DFT results

We ran PBEsol on HSE06 geometries on a niobium atom occupying a hafnium lattice site neighboring a tin atom occupying a hafnium lattice site (Nb(Hf)–Sn(Hf)) in monoclinic hafnium oxide (charge -2, spin 1/2, about C1 symmetry, nucleus: Nb with 7 O at 1.95 to 2.28 Å, part of the defect and with the most spin) (remark: transition-metal guests' couplings missed their lab check; the orbital term is left out, and may be large) and found that its dipolar ⁹³Nb hyperfine coupling T (A∥ = A_iso + 2T) is -89.9 MHz.